| compound | system | theory | remark | electron capture barrier Eb (classical, CCD, initial charge state q = -1) [eV] |
|---|---|---|---|---|
| baddeleyite-type hafnium(IV) oxide | Coᵢ center, net spin 0 μB at charge -1 and 1 μB at charge -2 | HISS | a lower electronic state was found; one charge is never the lowest (negative U); one vibration describes it poorly; such barriers missed their lab check, and real ones can be far lower | 0.35 |